At the r2SCAN+rVV10 with HSE06 band edges level, I-42m Cu₂ZnSiTe₄(001) with a Pnma BaCeO₃(010) overlayer shows a valence offset (film less substrate) of -1.64 eV and a conduction offset (film less substrate) of 1.38 eV.
According to r2SCAN+rVV10 with HSE06 band edges, Pm-3m PbTiO₃(110) with a R-3m Bi₂GeTe₄(0001) overlayer has a valence offset (film less substrate) of 1.24 eV and a conduction offset (film less substrate) of -1.12 eV.
According to r2SCAN with HSE06 band edges, Be3Tl on amorphous Al2O3 (remark: a learned potential made the glass; doubtful) has a hole barrier of 4.72 eV.
At the r2SCAN+rVV10 level, the I4/mmm CaO₂(001)/I-4 Cu₂ZnSnS₄(001) interface shows a work of separation of 0.623 J/m², a shortest distance across of 1.98 Å and an interface dipole of -1.11 eV.
At the r2SCAN+rVV10 with HSE06 band edges level, F-43m AlP(110) on P21/c NdSe2(100) (remark: 4f levels left out) shows a valence offset (film less substrate) of -1.26 eV and a conduction offset (film less substrate) of 0.557 eV.
At the DFT-r2SCAN level, Zn4SeS3 (space group P-43m) shows a formation energy of -0.94 eV/atom.
According to r2SCAN+rVV10 with HSE06 band edges, the ScOBr/MoSSe vdW heterojunction (remark: this method failed a lab check: barrier for holes) has a hole barrier from the lower sheet into the upper of 2.53 eV.
At the r2SCAN+rVV10 level, V6Cr5Co (space group Immm) (partner: MgO(001), face: (0 1 0)) shows a work of adhesion to MgO(001) by r2SCAN+rVV10 of 2.38 J/m² and a wetting ratio with MgO(001) by r2SCAN+rVV10 of 0.40.
At the r2SCAN+rVV10 with HSE06 band edges level, monolayer WSe2 on TaSe2 (remark: this method failed a lab check: a barrier's change between two contacts, against spectra) shows an electron barrier of 1.81 eV and a hole barrier of -0.0644 eV.
At the r2SCAN+rVV10 with HSE06 band edges level, R-3m NaErS₂(0001) with a Pmn2₁ Ag₃PS₄(010) overlayer (remark: 4f levels left out) shows a valence offset (film less substrate) of 0.366 eV and a conduction offset (film less substrate) of -0.476 eV.
According to r2SCAN+rVV10, the Pm-3m BaSnO₃(100)/Fm-3m PbS(100) interface has a work of separation of 1.74 J/m², a shortest distance across of 2.51 Å and an interface dipole of 0.0712 eV.
At the r2SCAN+rVV10 with HSE06 band edges level, I4/mcm TlSe(110) with an I4₁/amd HfSiO₄(100) overlayer shows a valence offset (film less substrate) of -4.38 eV and a conduction offset (film less substrate) of 2.39 eV.
According to r2SCAN+rVV10, I4/mmm In(110) on P63/mmc NiAs(10-11), fit 3 has a shortest distance across of 2.53 Å and a contact potential of -0.531 eV.
According to HSE06 with r2SCAN's spin-orbit shift, the YOI/MgPSe₃ vdW heterojunction has a computed lower sheet's gap of 3.04 eV and a computed upper sheet's gap of 4.44 eV.
According to r2SCAN+rVV10, the I-42d CdSnP₂(100)/Fd-3m Ge(100) interface, fit 2 has a shortest distance across of 2.37 Å.
According to r2SCAN+rVV10 with HSE06 band edges, P6₃/mmc Zr₂InN(0001) on F-43m BAs(111)B (remark: this method failed a lab check: a barrier's change between two metals on one substrate) has an electron barrier of 0.478 eV and a hole barrier of 1.28 eV.
According to HSE06 + spin-orbit coupling, the InGaAs (In fraction 0.125)/Al₀.₂₅Ga₀.₇₅As₀.₇₅Sb₀.₂₅ heterojunction grown on GaAs(001) has an electron barrier from the first layer into the second of 0.393 eV, a hole barrier from the first layer into the second of -0.216 eV, a computed first layer's gap of 1.09 eV and a computed second layer's gap of 1.27 eV.
According to r2SCAN+rVV10, the Pm-3m Cu₃Au(100)/Fm-3m HoN(100) interface has a shortest distance across of 1.91 Å and an interface dipole of 1.63 eV.
At the r2SCAN+rVV10 level, the P-3m1 TiTe₂(0001)/Ia-3 La₂O₃(110) interface shows a shortest distance across of 3.21 Å and an interface dipole of 0.821 eV.
At the r2SCAN+rVV10 level, the I-42d CuInS₂(103)/I-42m Cu₂HgGeS₄(103) interface shows a work of separation of 1.44 J/m², a shortest distance across of 2.27 Å and an interface dipole of 0.351 eV.
At the r2SCAN with HSE06 band edges level, Lu/amorphous Al₂O₃ (remark: a learned potential made the glass; doubtful) shows a hole barrier of 5.01 eV.
At the HSE06 with r2SCAN's spin-orbit shift level, HfSeS on antimonene shows a computed lower sheet's gap of 1.47 eV and a computed upper sheet's gap of 1.41 eV.
According to r2SCAN+rVV10, the 4H SiC(10-10)/P6₃mc GaN(10-10) interface has a work of separation of 2.61 J/m², a shortest distance across of 1.58 Å and an interface dipole of 0.583 eV.
At the r2SCAN+rVV10 level, the WTeSe/PbI₂ vdW heterojunction shows a binding energy of 11.8 meV/Å², a spacing of 3.65 Å and an interface dipole of 0.0543 eV.
At the r2SCAN+rVV10 level, the Fm-3m Ar(110)/P2₁/c La₂Si₂O₇(001) interface, fit 2 shows a work of separation of 0.166 J/m², a shortest distance across of 3.24 Å and an interface dipole of -0.248 eV.
According to r2SCAN+rVV10, P63/mmc Sr(0001) on Fm-3m KF(100) (remark: this method failed a lab check: work of separation) has a work of separation of 0.238 J/m².
According to r2SCAN+rVV10 with HSE06 band edges, Pm-3m PbTiO3(110) on F-43m BP(110) has a valence offset (film less substrate) of -1.62 eV and a conduction offset (film less substrate) of -0.859 eV.
At the r2SCAN+rVV10 with HSE06 band edges level, the ZrS₂/MoS₂ vdW heterojunction shows an electron barrier from the lower sheet into the upper of -0.825 eV.
According to HSE06 with r2SCAN's spin-orbit shift, the MoTeS/ZrSeS vdW heterojunction has a computed lower sheet's gap of 1.38 eV and a computed upper sheet's gap of 1.49 eV.
According to r2SCAN+rVV10, the CdI₂/PbFI vdW heterojunction has a binding energy of 9.27 meV/Å², a spacing of 3.83 Å and an interface dipole of 0.0384 eV.
According to DFT-r2SCAN, SrTiSi₂O₇ (space group Cmcm) has a net magnetic moment of 0.00 μB/atom.
According to r2SCAN+rVV10, the Fm-3m TiN(100)/R-3m AgInO₂(01-12) interface (remark: this method failed a lab check: work of separation) has a work of separation of 1.42 J/m².